{"formula": "BaZnP2", "sg": "P21/m, No. 11", "xc": "r²SCAN+rVV10", "mean atomic volume [Å^3/atom]": 22.8}
{"formula": "Ba3NiO4", "sg": "Immm, No. 71", "xc": "r²SCAN+U+rVV10", "mean atomic volume [Å^3/atom]": 17.3}
{"formula": "Hf4CN2S2", "sg": "P-3m1, No. 164", "xc": "GGA-PBEsol", "mean atomic volume [Å^3/atom]": 14.4}
{"formula": "LiCuZrS3", "sg": "Cmc21", "xc": "r²SCAN+rVV10", "mean atomic volume [Å^3/atom]": 18.4}
{"formula": "Rb2Si2O5", "sg": "C2/c", "xc": "r²SCAN+rVV10", "mean atomic volume [Å^3/atom]": 17.0}
{"formula": "Al5AsO9", "sg": "Cmc21, No. 36", "xc": "r²SCAN+rVV10", "mean atomic volume [Å^3/atom]": 11.3}
{"formula": "La5Sc3O12", "sg": "P-1, No. 2", "xc": "r²SCAN", "mean atomic volume [Å^3/atom]": 14.4}
{"formula": "Mg4HgIn", "sg": "Amm2, No. 38", "xc": "r²SCAN", "mean atomic volume [Å^3/atom]": 21.6}
{"formula": "LiBiSe2", "sg": "R-3m, No. 166", "xc": "r²SCAN", "mean atomic volume [Å^3/atom]": 24.3}
{"formula": "LiCd2SbI2", "sg": "I-4m2, No. 119", "xc": "r²SCAN+rVV10", "mean atomic volume [Å^3/atom]": 35.2}
{"formula": "Y2ScTc", "sg": "Pnma, No. 62", "xc": "r²SCAN", "mean atomic volume [Å^3/atom]": 25.4}
{"formula": "LiTlTe", "sg": "F-43m, No. 216", "xc": "r²SCAN+rVV10", "mean atomic volume [Å^3/atom]": 27.5}
{"formula": "K2HfF6", "sg": "Fm-3m, No. 225", "xc": "HSE", "mean atomic volume [Å^3/atom]": 18.5}
{"formula": "KNa2Au3H9", "sg": "I4/mmm, No. 139", "xc": "r²SCAN", "mean atomic volume [Å^3/atom]": 12.4}
{"formula": "KVW3O12", "sg": "R3", "xc": "r²SCAN", "mean atomic volume [Å^3/atom]": 15.7}
{"formula": "Al2SeS4", "sg": "I4/m, No. 87", "xc": "r²SCAN+rVV10", "mean atomic volume [Å^3/atom]": 21.3}